Computed values

formula  symmetry  case  method  remark  result
rhombohedral Na1 O6 Ru1 Sr3  R-3c  Cuᵢ⁰, 44-atom cell  CAM-B3LYP  not the ground state; doubtful  computed widest gap near the Fermi level 3.494 eV
SrMgAg  -  (100) film, about 9 Å thick (on the ordered crystal's own axes), with Cu for the outermost Ag  DFT-HSE06  -  density of states within about 0.2 eV of the Fermi level 0.453 states/eV per atom
ZrTiFe2  P4/mmm  -  PBEsol+DMFT  -  largest lasting moment of a d shell in the paramagnet 0.212 μB; largest instantaneous moment of a d shell 1.695 μB; mass enhancement of the quasiparticles 1.358
orthorhombic Ba1 Ca2 Sn1  Cmcm  (001) surface, 4.5 Å film  DFT-HSE06  -  computed band gap 0.00 eV
tetragonal Ba1 Bi1 F1 Mg1  P4/nmm  (100) surface, 9.3 Å film  DFT-r2SCAN  -  surface energy 0.62 J/m²
tetragonal Cu3 Ga1 Ge4 Y2  P-4m2  Y_Ge⁰ (site 2 of 3), 30-atom cell, from the pure elements  DFT-r2SCAN  -  defect formation energy 1.36 eV
rhombohedral Al3 Hf2 Ru1  R-3m  Cᵢ⁰, 24-atom cell  DFT-HSE06  -  density of states within about 0.4 eV of the Fermi level 0.465 states/eV per atom
SrHN  I4mm  (110) surface, 10.6 Å film  r2SCAN+SOC  -  computed smallest direct gap 1.348 eV
Rb2PdP2  Cmcm  (100) surface, 13.0 Å film  MS0  -  ionization potential 2.09 eV
orthorhombic Mg1 Se2 Zn1  Cmmm  -  DD-RSH-CAM  -  computed band gap 3.49 eV
monoclinic Ga3 N1 P1 Sb1  Cm  -  MACE-MPA-0 (machine-learned potential)  -  energy of formation -0.15 eV per atom
orthorhombic C1 Si2 Sn1  Fmm2  -  DFT-PBEsol  -  lowest optical phonon at the zone centre (negative if imaginary) 133.4 cm⁻¹
tetragonal In1 V2  I4/mmm  (110) surface, 6.7 Å film  DFT (LDA)  -  work function 4.66 eV
hexagonal Ba1 Ce1 N2  P6₃/mmc  V_Ce⁰, 32-atom cell  DFT-PBEsol  doubtful: the moment doesn't fit the electron count, so bands are partly filled on this k-mesh  computed widest gap near the Fermi level 0.775 eV; computed gap between filled and empty levels 0.000 eV
triclinic Cd1 H3 I3 S1  P1  nanosheet, 2 layers  DFT (LDA)  -  mean electron mass 0.39 electron masses
rhombohedral Hg1 Se2 Sn1  R3m  -  SevenNet-0+D3(BJ) (machine-learned potential)  -  energy of formation -0.20 eV per atom
trigonal Ge1 O6 Pb1 Te1  P312  -  SevenNet-0 (machine-learned potential)  -  elastic constant C44 32.37 GPa; Poisson's ratio (Hill average) 0.312; longitudinal speed of sound in a polycrystal 4.795 km/s; transverse speed of sound in a polycrystal 2.505 km/s; elastic Debye temperature 344.0 K
cubic Ni1 Ti3  Pm-3n  Co_Ni, 1 in 8  PET-OMat-S (machine-learned potential)  -  substitution energy 0.16 eV
Fe2PdMn2Co4  C2/m  -  DFT-PBEsol  doubtful  computed band gap 0.00 eV
monoclinic Al1 As2 Ga3 N2  Cm  (010) surface, 3.5 Å film  DFT-r2SCAN  -  ionization potential 5.59 eV
hexagonal As1 Cs1 Zn1  P6₃/mmc  Zn_As⁰, 24-atom cell  BLYP  doubtful  net spin moment of the cell 0.000 μB; largest spin moment on one atom 0.000 μB
tetragonal Ca1 O2 Y2  I4/mmm  (100) surface, 7.8 Å film  DFT-HSE06  -  computed band gap 0.00 eV
trigonal Ru7 Ta2 Ti3  P3m1  -  MS0  doubtful: it includes the strain energy of another functional's geometry  energy of mixing from Ti5Ru7 and Ta5Ru7 in the P-3m1 structure -4.082 meV/atom
tetragonal Mo1 Nb2 Zr1  P4/mmm  (110) surface, 6.8 Å film  DFT-PBEsol  -  work function 4.47 eV